Relaxed structures from a DFT study of these cases:
- C on Si's site with added F near the interface of nitrided SiO2 on the polar faces of 4H-SiC
- C on Si's site near the interface of nitrided SiO2 on the polar faces of 4H-SiC

They can include metastable forms and reference structures, such as a clean host or a free molecule. Learned potentials proposed many of the starting structures, and made any amorphous part.

A periodic cell (C84FH3N13O62Si121, charge +2, net moment 1 μB), relaxed in r2SCAN:
284
Lattice="11.0972 0 0 -0.4268 11.089 0 -0.4669 -0.38 26.8402" pbc="T T T"
C 7.948 0.709 0.546
C 1.99 2.064 0.715
C 3.25 7.29 0.691
C 0.174 7.958 0.667
C 10.093 2.947 0.79
C 6.305 6.514 0.754
N 4.965 1.381 0.933
C 1.179 5.064 0.86
N 8.334 8.793 0.882
N 5.366 9.573 0.873
N 2.413 10.256 0.948
N 10.507 10.98 0.898
N 7.048 3.609 0.968
N 4.151 4.284 0.981
N 9.21 5.831 0.999
Si 7.066 10.016 1.242
Si 1.54 0.331 1.349
Si 9.69 1.145 1.295
Si 6.64 1.907 1.344
Si 4.991 7.855 1.267
Si 1.958 8.555 1.317
Si 10.008 9.296 1.272
Si 3.716 2.59 1.355
Si 0.726 3.337 1.413
Si 8.732 4.141 1.404
Si 5.799 4.776 1.431
Si 2.906 5.518 1.42
Si -0.196 6.262 1.438
Si 8.01 7.082 1.389
Si 4.1 10.762 1.357
C 9.642 1.142 3.21
C 4.957 7.775 3.197
C 1.96 8.498 3.224
C 10.085 9.246 3.196
C 7.091 10.035 3.184
C 1.54 0.382 3.254
C 6.663 1.864 3.254
C 3.669 2.591 3.27
C 0.701 3.344 3.295
C 8.777 4.094 3.277
C 5.808 4.824 3.311
C 2.843 5.563 3.3
C -0.158 6.305 3.293
C 7.939 7.062 3.272
C 4.104 10.738 3.259
Si 6.662 8.304 3.847
Si 0.683 9.733 3.849
Si 8.801 10.493 3.829
Si 6.241 0.143 3.873
Si 3.248 0.871 3.888
Si 0.256 1.607 3.868
Si 8.364 2.361 3.874
Si 5.374 3.088 3.909
Si 2.414 3.83 3.903
Si 10.484 4.587 3.868
Si 7.509 5.336 3.903
Si 4.544 6.068 3.897
Si 1.552 6.789 3.89
Si 9.648 7.548 3.882
Si 3.675 9.007 3.854
C 10.457 4.622 5.736
C 0.69 9.719 5.749
C 8.805 10.489 5.748
C 6.246 0.14 5.787
C 3.253 0.865 5.814
C 0.262 1.619 5.776
C 8.367 2.363 5.781
C 5.358 3.086 5.843
C 2.392 3.833 5.824
C 7.495 5.334 5.794
C 4.539 6.067 5.796
C 1.552 6.786 5.793
C 9.644 7.55 5.778
C 6.661 8.289 5.767
C 3.682 9.005 5.777
Si 0.623 3.4 6.277
Si 1.541 0.351 6.371
Si 9.651 1.118 6.375
Si 6.669 1.857 6.413
Si 3.641 2.578 6.42
Si 8.767 4.105 6.376
Si 5.801 4.83 6.417
Si 2.844 5.568 6.404
Si -0.174 6.327 6.377
Si 7.94 7.057 6.401
Si 4.968 7.787 6.409
Si 1.981 8.508 6.406
Si 10.082 9.262 6.393
Si 7.104 10.001 6.396
Si 4.123 10.722 6.412
C 0.448 3.551 8.135
C 1.538 0.047 8.2
C 9.677 1.118 8.264
C 6.701 1.865 8.316
C 8.732 4.129 8.262
C 5.812 4.82 8.319
C 2.869 5.538 8.299
C -0.168 6.328 8.267
C 7.957 7.05 8.305
C 4.986 7.771 8.313
C 2.009 8.466 8.317
C 10.089 9.248 8.298
C 7.123 9.994 8.302
C 4.152 10.716 8.326
F 1.195 2.292 8.386
C 3.691 2.55 8.462
Si 9.942 2.879 8.84
Si -0.141 -0.121 8.928
Si 7.993 0.617 8.938
Si 7.09 3.604 8.947
Si 1.142 5.164 8.88
Si 9.239 5.822 8.924
Si 0.28 8.032 8.942
Si 8.4 8.767 8.938
Si 5.087 1.285 9.013
Si 4.159 4.404 9.022
Si 6.268 6.554 8.953
Si 3.296 7.267 8.964
Si 5.436 9.477 8.956
Si 2.468 10.177 8.965
C 2.757 2.192 9.383
C 2.246 2.083 10.631
C 10.119 2.836 10.68
C 1.197 5.123 10.733
C -0.059 -0.077 10.833
C 8.035 0.626 10.837
C 7.167 3.594 10.84
C 9.294 5.806 10.828
C 6.307 6.548 10.849
C 8.446 8.785 10.835
C 5.074 1.342 10.885
C 4.196 4.347 10.901
C 3.31 7.264 10.87
C 0.307 8.023 10.854
C 5.45 9.474 10.859
C 2.479 10.213 10.871
Si 0.745 3.373 11.089
Si 9.749 1.143 11.441
Si 8.897 4.075 11.439
Si 8.022 7.056 11.449
Si 1.643 0.329 11.504
Si 6.777 1.865 11.48
Si 5.924 4.839 11.517
Si 2.873 5.551 11.523
Si -0.103 6.289 11.489
Si 5.019 7.746 11.516
Si 2.014 8.478 11.504
Si 10.151 9.281 11.485
Si 7.157 9.993 11.475
Si 4.194 10.701 11.506
Si 3.881 2.622 11.558
C 0.835 3.271 12.808
C 9.777 1.165 13.331
C 6.745 1.878 13.338
C 8.958 4.04 13.347
C 8.04 7.054 13.308
C 3.755 2.601 13.409
C 5.958 4.828 13.418
C 2.863 5.496 13.439
C -0.081 6.24 13.431
C 5.008 7.713 13.432
C 2.009 8.474 13.38
C 10.155 9.309 13.387
C 7.154 10.002 13.358
C 4.188 10.698 13.381
C 1.655 0.411 13.466
Si 0.411 1.818 13.871
Si 8.467 2.353 13.948
Si 2.269 3.728 13.883
Si -0.313 4.366 13.851
Si 7.72 5.329 13.941
Si 6.308 0.152 13.984
Si 3.394 0.869 14.035
Si 5.503 3.126 14.041
Si 9.716 7.576 13.971
Si 6.742 8.255 13.995
Si 3.724 8.969 13.957
Si 8.848 10.548 13.963
Si 4.595 5.956 14.082
Si 1.605 6.726 14.107
Si 0.76 9.724 14.082
C 0.782 3.288 15.137
O 8.008 5.438 15.546
H 6.751 8.246 15.474
O 8.454 2.192 15.581
O 3.519 8.939 15.572
O 8.602 10.747 15.59
N 6.35 0.413 15.716
O 3.681 0.963 15.651
O 4.571 5.663 15.709
N 9.542 7.775 15.672
N 5.425 3.099 15.783
N 0.77 9.431 15.82
N 1.669 6.796 15.872
Si 7.975 0.761 16.229
H 0.74 3.281 16.225
Si 5.1 1.459 16.335
Si 2.166 8.438 16.323
Si 9.033 6.315 16.45
O 10.409 5.439 16.687
Si -0.596 8.784 16.714
Si 5.042 4.495 16.768
Si 0.649 6.254 17.2
O 6.158 5.184 17.718
O 0.063 7.688 17.723
O 7.956 0.883 17.799
O 3.936 3.924 17.839
O 8.261 6.772 17.758
O 2.618 8.421 17.843
O 9.78 9.695 17.831
O 4.932 1.518 17.941
Si 6.907 6.363 18.538
O 1.186 5.655 18.62
O 5.99 7.692 18.679
O 0.3 0.644 18.835
Si 4.01 2.59 18.783
O 2.532 1.982 18.979
Si 10.027 10.467 19.234
Si 7.641 0.389 19.307
O 6.041 10.351 19.322
Si 2.492 8.853 19.387
O 2.096 10.419 19.385
Si 1.737 0.734 19.59
Si 5.562 8.843 19.744
O 9.017 -0.258 19.805
O 7.458 5.818 19.941
Si 0.702 6.37 20.046
O 3.974 8.77 20.006
O 10.161 6.216 20.125
O 1.451 7.83 20.104
O 7.431 1.738 20.161
O 4.64 2.831 20.236
O -0.361 9.794 20.564
Si 8.821 5.527 20.769
O 8.937 3.901 20.888
O 6.263 8.449 21.137
O 1.422 0.852 21.188
Si 7.931 2.717 21.368
O 1.211 5.637 21.399
Si 5.132 2.624 21.762
Si 0.21 10.659 21.84
O 6.556 3.382 21.933
O 5.421 1.072 22.151
O 8.57 6.158 22.226
O 7.576 10.448 22.173
O 8.669 1.845 22.522
Si 6.6 9.213 22.505
O 10.521 0.025 22.78
O 3.982 3.123 22.767
O 1.256 9.885 22.809
Si 8.971 0.33 23.013
Si 1.294 5.776 23.002
O 5.283 9.799 23.231
O 2.347 6.918 23.448
Si 5.257 0.227 23.521
Si 7.714 6.624 23.492
O 7.327 8.179 23.468
O 1.82 4.369 23.571
O 6.378 5.72 23.664
O -0.106 6.128 23.722
O 3.7 0.22 23.875
Si 3.177 3.66 24.049
Si 2.021 10.349 24.166
O 8.62 0.019 24.585
O 4.576 7.321 24.737
O 6.117 0.855 24.77
O 4.188 4.679 24.798
Si 5.283 5.862 24.831
O 8.616 6.534 24.812
Si 2.976 7.522 24.797
O 2.553 9.055 24.956
O 1.487 0.126 25.133
O 2.636 2.531 25.082
Si 10.11 6.054 25.074
O -0.08 2.157 25.204
O 8.234 2.379 25.35
Si 7.575 0.87 25.498
O 9.966 4.474 25.46
Si 1.4 1.652 25.667
Si 9.707 2.916 25.802
O 2.493 6.69 26.121
O -0.306 7.151 26.104
O 6.12 5.846 26.215
H 0.765 4.684 26.61

A periodic cell (C84FH3N13O62Si121, charge +3), relaxed in r2SCAN:
284
Lattice="11.0972 0 0 -0.4268 11.089 0 -0.4669 -0.38 26.8402" pbc="T T T"
C 7.947 0.713 0.541
C 1.989 2.068 0.71
C 6.304 6.516 0.747
C 3.248 7.287 0.681
C 0.176 7.957 0.658
C 10.092 2.95 0.785
N 4.964 1.383 0.93
C 1.179 5.065 0.856
N 8.336 8.798 0.886
N 5.366 9.578 0.871
N 2.414 10.26 0.947
N 10.507 10.984 0.896
N 7.048 3.612 0.967
N 4.151 4.286 0.979
N 9.21 5.834 1
Si 7.065 10.024 1.234
Si 1.54 0.338 1.336
Si 9.686 1.15 1.285
Si 6.641 1.909 1.337
Si 3.715 2.592 1.346
Si 4.993 7.862 1.259
Si 1.957 8.566 1.313
Si 10.009 9.302 1.261
Si 4.102 10.768 1.35
Si 0.725 3.339 1.405
Si 8.732 4.142 1.398
Si 5.798 4.778 1.426
Si 2.905 5.514 1.416
Si -0.196 6.26 1.433
Si 8.011 7.084 1.386
C 1.541 0.385 3.249
C 9.639 1.143 3.203
C 4.955 7.776 3.191
C 1.965 8.499 3.225
C 10.087 9.247 3.197
C 7.089 10.036 3.181
C 6.662 1.866 3.251
C 3.67 2.594 3.266
C 0.701 3.346 3.29
C 8.778 4.096 3.275
C 5.808 4.826 3.309
C 2.843 5.564 3.297
C -0.157 6.306 3.291
C 7.939 7.064 3.271
C 4.104 10.74 3.256
Si 6.662 8.305 3.842
Si 0.684 9.741 3.831
Si 8.796 10.496 3.822
Si 6.241 0.147 3.868
Si 3.252 0.875 3.877
Si 0.251 1.611 3.853
Si 8.363 2.364 3.868
Si 5.375 3.091 3.904
Si 2.414 3.831 3.896
Si 10.485 4.587 3.864
Si 7.509 5.336 3.9
Si 4.544 6.069 3.892
Si 1.552 6.787 3.886
Si 9.649 7.546 3.878
Si 3.68 9.011 3.85
C 10.46 4.618 5.736
C 8.803 10.486 5.744
C 6.245 0.141 5.785
C 3.254 0.868 5.811
C 0.253 1.618 5.763
C 8.366 2.363 5.778
C 5.359 3.087 5.841
C 2.392 3.833 5.821
C 7.498 5.333 5.792
C 4.54 6.068 5.793
C 1.553 6.785 5.791
C 9.644 7.545 5.776
C 6.66 8.289 5.764
C 3.683 9.007 5.775
C 0.689 9.709 5.757
Si 1.538 0.367 6.327
Si 0.626 3.395 6.272
Si 9.644 1.115 6.367
Si 6.669 1.858 6.411
Si 3.645 2.586 6.414
Si 8.768 4.103 6.375
Si 5.803 4.832 6.415
Si 2.847 5.568 6.401
Si -0.172 6.321 6.376
Si 7.938 7.055 6.399
Si 4.969 7.786 6.407
Si 1.987 8.502 6.398
Si 10.072 9.256 6.387
Si 7.1 9.999 6.393
Si 4.124 10.723 6.407
C 1.499 -0.027 8.15
C 0.46 3.511 8.133
C 9.668 1.111 8.258
C 6.7 1.867 8.314
C 8.737 4.124 8.261
C 5.817 4.824 8.318
C 2.868 5.545 8.296
C -0.163 6.311 8.266
C 7.961 7.049 8.303
C 4.985 7.774 8.312
C 1.994 8.473 8.307
C 10.091 9.232 8.291
C 7.118 9.994 8.3
C 4.149 10.723 8.322
F 1.191 2.22 8.365
C 3.694 2.562 8.463
Si 9.944 2.871 8.842
Si 10.92 -0.126 8.936
Si 7.984 0.616 8.941
Si 7.093 3.606 8.95
Si 1.149 5.143 8.882
Si 9.239 5.815 8.928
Si 0.275 8.016 8.949
Si 8.389 8.764 8.945
Si 5.089 1.292 9.017
Si 4.166 4.415 9.025
Si 6.269 6.555 8.956
Si 3.302 7.27 8.972
Si 5.435 9.477 8.959
Si 2.483 10.179 8.978
C 2.782 2.218 9.404
C 2.248 2.081 10.628
C 10.117 2.833 10.68
C 1.197 5.12 10.733
C -0.058 -0.078 10.829
C 8.034 0.625 10.836
C 7.166 3.594 10.841
C 9.294 5.804 10.828
C 6.307 6.55 10.849
C 8.445 8.785 10.836
C 5.075 1.343 10.886
C 4.197 4.349 10.902
C 3.309 7.264 10.871
C 0.306 8.02 10.854
C 5.449 9.474 10.859
C 2.476 10.215 10.869
Si 0.736 3.378 11.095
Si 9.745 1.144 11.447
Si 8.894 4.075 11.445
Si 1.641 0.327 11.514
Si 6.778 1.866 11.486
Si 5.926 4.84 11.523
Si 2.872 5.549 11.529
Si -0.104 6.285 11.495
Si 8.021 7.054 11.454
Si 5.019 7.746 11.523
Si 2.012 8.475 11.51
Si 10.149 9.276 11.491
Si 7.155 9.993 11.482
Si 4.198 10.703 11.512
Si 3.891 2.626 11.567
C 0.837 3.267 12.811
C 9.778 1.163 13.332
C 6.746 1.877 13.34
C 8.958 4.038 13.348
C 8.04 7.053 13.309
C 3.755 2.601 13.412
C 5.959 4.828 13.42
C 2.863 5.496 13.44
C -0.08 6.239 13.431
C 5.008 7.713 13.434
C 2.009 8.474 13.379
C 10.155 9.308 13.386
C 7.152 10.001 13.36
C 4.187 10.698 13.381
C 1.655 0.41 13.465
Si 0.41 1.817 13.875
Si 2.269 3.728 13.887
Si -0.314 4.367 13.857
Si 7.72 5.328 13.946
Si 6.309 0.152 13.991
Si 3.395 0.868 14.04
Si 8.467 2.351 13.954
Si 5.505 3.127 14.049
Si 9.715 7.575 13.976
Si 6.742 8.254 14.001
Si 3.724 8.968 13.961
Si 8.846 10.546 13.968
Si 4.596 5.955 14.089
Si 1.606 6.726 14.114
Si 0.758 9.721 14.088
C 0.783 3.286 15.139
O 8.01 5.436 15.547
H 6.749 8.246 15.479
O 8.456 2.189 15.583
O 3.516 8.942 15.572
O 8.601 10.746 15.591
N 6.349 0.413 15.719
O 3.681 0.963 15.652
O 4.571 5.662 15.711
N 9.539 7.775 15.673
N 5.425 3.098 15.786
N 0.768 9.43 15.82
N 1.671 6.797 15.872
Si 7.976 0.759 16.237
H 0.739 3.278 16.226
Si 5.099 1.459 16.343
Si 2.165 8.44 16.33
Si 9.035 6.313 16.455
O 10.414 5.439 16.678
Si -0.599 8.784 16.719
Si 5.042 4.496 16.777
Si 0.651 6.253 17.203
O 6.161 5.186 17.719
O 0.063 7.687 17.721
O 7.955 0.882 17.805
O 3.934 3.923 17.84
O 8.266 6.767 17.762
O 2.618 8.426 17.846
O 9.775 9.694 17.831
O 4.931 1.518 17.945
Si 6.909 6.364 18.544
O 1.188 5.653 18.62
O 5.996 7.694 18.68
O 0.306 0.637 18.832
Si 4.01 2.592 18.791
O 2.533 1.983 18.99
Si 10.029 10.465 19.237
Si 7.643 0.39 19.317
O 6.044 10.352 19.33
Si 2.496 8.854 19.395
O 2.103 10.419 19.396
Si 1.738 0.733 19.596
Si 5.566 8.842 19.748
O 9.022 -0.255 19.812
O 7.46 5.817 19.946
Si 0.705 6.369 20.047
O 3.979 8.764 20.009
O 10.165 6.216 20.127
O 1.455 7.828 20.105
O 7.436 1.742 20.168
O 4.647 2.841 20.238
O -0.359 9.786 20.562
Si 8.825 5.531 20.774
O 8.941 3.906 20.9
O 6.267 8.445 21.141
O 1.415 0.849 21.193
Si 7.937 2.719 21.375
O 1.217 5.633 21.398
Si 5.136 2.627 21.763
Si 0.208 10.651 21.839
O 6.561 3.379 21.945
O 5.411 1.071 22.148
O 8.574 6.17 22.228
O 7.558 10.46 22.178
O 8.68 1.848 22.528
Si 6.594 9.216 22.507
O 10.517 0.006 22.782
O 3.987 3.13 22.77
O 1.256 9.88 22.811
Si 8.972 0.33 23.011
Si 1.3 5.775 22.999
O 5.271 9.794 23.231
O 2.357 6.916 23.449
Si 5.251 0.226 23.516
Si 7.715 6.637 23.49
O 7.326 8.191 23.477
O 1.82 4.371 23.579
O 6.377 5.734 23.663
O -0.098 6.136 23.722
O 3.697 0.22 23.885
Si 3.181 3.663 24.049
Si 2.017 10.349 24.165
O 8.626 0.024 24.588
O 6.115 0.853 24.766
O 4.187 4.685 24.806
Si 5.286 5.864 24.831
O 8.618 6.543 24.814
O 4.574 7.324 24.77
Si 2.975 7.529 24.794
O 2.542 9.055 24.966
O 1.483 0.126 25.136
O 2.641 2.535 25.087
Si 10.11 6.058 25.064
O -0.08 2.163 25.201
O 8.229 2.386 25.35
Si 7.573 0.875 25.485
O 9.966 4.482 25.463
Si 1.4 1.656 25.657
Si 9.704 2.921 25.791
O 2.481 6.694 26.127
O -0.303 7.158 26.103
O 6.127 5.842 26.217
H 0.764 4.684 26.606

A periodic cell (C84FH3N13O62Si121, net moment 1 μB), relaxed in r2SCAN:
284
Lattice="11.0972 0 0 -0.4268 11.089 0 -0.4669 -0.38 26.8402" pbc="T T T"
C 8.026 0.712 0.551
C 2.062 2.07 0.715
C 3.32 7.311 0.682
C 0.239 7.957 0.705
C 10.165 2.949 0.806
C 6.377 6.536 0.75
N 5.049 1.392 0.914
C 1.25 5.069 0.864
N 8.415 8.802 0.9
N 5.444 9.587 0.867
N 2.484 10.268 0.947
N 10.581 10.982 0.915
N 7.143 3.623 0.98
N 4.236 4.302 0.959
N 9.288 5.834 1.02
Si 9.768 1.147 1.324
Si 3.801 2.603 1.347
Si 5.063 7.875 1.274
Si 2.027 8.569 1.338
Si 10.084 9.301 1.318
Si 7.142 10.023 1.262
Si 1.612 0.34 1.375
Si 6.724 1.915 1.351
Si 0.799 3.342 1.431
Si 5.885 4.796 1.426
Si 2.985 5.539 1.403
Si 8.088 7.09 1.409
Si 4.176 10.777 1.363
Si 8.823 4.146 1.453
Si -0.121 6.255 1.486
C 9.728 1.146 3.235
C 6.755 1.867 3.238
C 3.762 2.609 3.237
C 5.032 7.8 3.189
C 2.022 8.522 3.238
C 10.166 9.251 3.236
C 7.166 10.046 3.193
C 1.613 0.398 3.267
C 0.795 3.342 3.296
C 8.886 4.097 3.326
C 5.904 4.853 3.288
C 2.928 5.603 3.26
C -0.08 6.285 3.34
C 8.022 7.072 3.284
C 4.174 10.755 3.253
Si 6.308 0.156 3.88
Si 3.319 0.895 3.896
Si 0.345 1.623 3.917
Si 8.447 2.362 3.902
Si 5.479 3.112 3.871
Si 2.512 3.868 3.859
Si 7.606 5.343 3.923
Si 4.629 6.09 3.882
Si 1.629 6.806 3.905
Si 9.734 7.543 3.924
Si 6.738 8.313 3.859
Si 3.742 9.027 3.864
Si 0.759 9.766 3.904
Si 8.874 10.498 3.862
Si 10.615 4.551 3.976
C 5.506 3.126 5.747
C 2.564 3.903 5.694
C 6.293 0.151 5.785
C 3.314 0.92 5.799
C 0.341 1.614 5.827
C 8.439 2.349 5.798
C 7.615 5.336 5.801
C 4.638 6.103 5.766
C 1.624 6.811 5.794
C 9.738 7.527 5.813
C 6.733 8.296 5.769
C 3.733 9.028 5.773
C 0.759 9.77 5.819
C 8.865 10.485 5.771
C 10.661 4.509 5.882
Si 3.802 2.672 6.333
Si 9.708 1.116 6.41
Si 6.72 1.875 6.41
Si 8.874 4.074 6.423
Si 5.896 4.855 6.399
Si 2.939 5.612 6.376
Si -0.073 6.268 6.43
Si 8.019 7.059 6.42
Si 5.027 7.816 6.41
Si 2.029 8.53 6.428
Si 10.145 9.257 6.428
Si 7.144 10.01 6.405
Si 4.145 10.756 6.411
Si 1.614 0.413 6.477
Si 1.016 3.252 6.489
C 3.657 2.813 8.171
F -0.132 3.366 8.249
C 9.586 1.049 8.296
C 6.603 1.881 8.303
C 2.061 2.959 8.261
C 8.659 4.089 8.299
C 5.835 4.891 8.289
C 2.957 5.679 8.255
C -0.076 6.194 8.307
C 8 7.045 8.315
C 5.002 7.823 8.305
C 1.988 8.531 8.327
C 10.111 9.229 8.321
C 7.091 9.981 8.301
C 4.081 10.758 8.309
C 1.538 0.435 8.408
Si 7.872 0.597 8.939
Si 4.846 1.427 8.901
Si 7.003 3.621 8.936
Si 4.162 4.429 8.908
Si 1.384 5.012 8.894
Si 9.263 5.766 8.941
Si 6.276 6.582 8.939
Si 3.3 7.342 8.949
Si 8.396 8.765 8.945
Si 5.383 9.525 8.945
Si 10.924 -0.128 8.975
Si 9.674 2.732 8.971
Si 0.292 7.966 8.956
Si 2.383 10.246 8.98
C 1.73 1.782 9.106
C 1.919 1.965 10.611
C 9.985 2.8 10.741
C 1.149 5.054 10.734
C 7.913 0.615 10.837
C 4.916 1.359 10.8
C 7.067 3.59 10.833
C 4.102 4.322 10.822
C 9.237 5.775 10.843
C 6.239 6.538 10.839
C 8.368 8.76 10.842
C 5.364 9.48 10.847
C -0.183 -0.135 10.868
C 3.247 7.258 10.86
C 0.246 7.987 10.865
C 2.375 10.201 10.883
Si 0.674 3.277 11.096
Si 6.621 1.863 11.433
Si 3.62 2.578 11.384
Si 7.951 7.028 11.444
Si 1.521 0.344 11.518
Si 9.635 1.1 11.467
Si 8.79 4.055 11.461
Si 5.808 4.816 11.478
Si 2.815 5.52 11.484
Si -0.147 6.242 11.474
Si 4.947 7.743 11.495
Si 1.948 8.469 11.496
Si 10.07 9.242 11.489
Si 7.066 9.979 11.464
Si 4.086 10.718 11.458
C 0.684 3.28 12.831
C 6.62 1.866 13.304
C 3.619 2.588 13.319
C 7.955 7.035 13.311
C 4.088 10.698 13.349
C 9.664 1.142 13.353
C 8.845 4.027 13.367
C 5.852 4.818 13.392
C 2.783 5.48 13.422
C -0.164 6.22 13.434
C 4.925 7.708 13.418
C 1.925 8.46 13.38
C 10.066 9.282 13.4
C 7.06 9.987 13.352
C 1.537 0.388 13.496
Si 6.202 0.142 13.949
Si 0.304 1.81 13.888
Si 8.343 2.336 13.932
Si 2.159 3.709 13.853
Si 10.68 4.351 13.872
Si 7.612 5.311 13.938
Si 3.64 8.968 13.931
Si 3.28 0.873 13.991
Si 5.355 3.112 13.968
Si 9.637 7.551 13.965
Si 6.654 8.242 13.982
Si 8.753 10.523 13.963
Si 4.505 5.949 14.058
Si 1.526 6.706 14.085
Si 0.673 9.715 14.081
C 0.688 3.279 15.16
H 6.669 8.233 15.463
O 3.586 0.97 15.616
O 8.327 2.171 15.572
O 7.914 5.429 15.552
O 3.451 8.933 15.557
O 8.5 10.712 15.597
N 6.247 0.394 15.693
N 5.309 3.097 15.733
O 4.514 5.681 15.702
N 9.476 7.745 15.678
N 0.701 9.406 15.829
N 1.6 6.773 15.865
Si 7.868 0.732 16.202
H 0.675 3.264 16.249
Si 5.005 1.458 16.285
Si 2.102 8.417 16.299
Si 8.958 6.291 16.443
Si 4.974 4.49 16.731
O 10.332 5.416 16.711
Si 10.443 8.75 16.71
Si 0.585 6.232 17.186
O 6.094 5.159 17.714
O 0.002 7.66 17.733
O 7.873 0.849 17.78
O 3.886 3.928 17.838
O 8.2 6.748 17.765
O 2.568 8.399 17.825
O 9.731 9.666 17.838
O 4.868 1.51 17.902
Si 6.849 6.328 18.535
O 1.145 5.639 18.612
O 5.936 7.658 18.708
O 0.259 0.634 18.817
Si 3.968 2.583 18.754
O 2.485 1.985 18.957
Si 9.99 10.455 19.222
Si 7.597 0.37 19.288
O 6.003 10.326 19.341
Si 2.447 8.842 19.359
O 2.056 10.412 19.361
Si 1.7 0.73 19.558
O 8.983 -0.255 19.792
Si 5.513 8.821 19.758
O 7.415 5.79 19.945
Si 0.667 6.364 20.028
O 3.923 8.762 20.001
O 7.394 1.724 20.141
O 10.126 6.202 20.108
O 1.408 7.828 20.093
O 4.605 2.785 20.217
O -0.392 9.802 20.563
Si 8.794 5.507 20.751
O 8.921 3.879 20.86
O 1.403 0.861 21.158
O 6.201 8.437 21.162
Si 7.907 2.702 21.34
O 1.177 5.647 21.395
Si 5.121 2.613 21.738
Si 0.202 10.672 21.826
O 6.537 3.391 21.889
O 5.448 1.077 22.162
O 8.582 6.128 22.219
O 7.594 10.414 22.157
O 8.634 1.829 22.498
Si 6.601 9.199 22.514
O 3.982 3.126 22.747
O 10.521 0.047 22.771
O 1.266 9.916 22.79
Si 8.964 0.322 22.998
Si 1.298 5.789 22.998
O 5.318 9.815 23.272
O 2.36 6.93 23.427
Si 5.292 0.247 23.546
Si 7.744 6.605 23.495
O 7.344 8.156 23.453
O 1.84 4.384 23.556
O 6.414 5.696 23.664
O -0.084 6.144 23.745
O 3.727 0.241 23.866
Si 3.194 3.67 24.038
Si 2.045 10.369 24.148
O 8.624 0.004 24.567
O 4.606 7.322 24.672
O 6.154 0.878 24.787
O 4.214 4.686 24.778
Si 5.313 5.867 24.824
O 8.651 6.538 24.812
Si 3.01 7.535 24.77
O 2.592 9.07 24.912
O 1.516 0.137 25.121
O 2.666 2.539 25.068
Si 10.141 6.06 25.108
O -0.033 2.167 25.211
O 8.297 2.367 25.351
Si 7.621 0.869 25.517
O 10 4.475 25.466
Si 1.443 1.657 25.682
Si 9.757 2.917 25.827
O 2.546 6.727 26.107
O -0.276 7.153 26.135
O 6.154 5.884 26.198
H 0.807 4.691 26.614
